Within PET-MAD, Li2SeCl6 [P1] (temperature: 400) is found to have a linear thermal expansivity α averaged over 300–400 K in MD with a foundation potential of 63.9 10⁻⁶/K and a thermal expansion anisotropy (max − min over the cell axes) from 300 K to 400 K in MD with a universal interatomic potential of 24.5 10⁻⁶/K.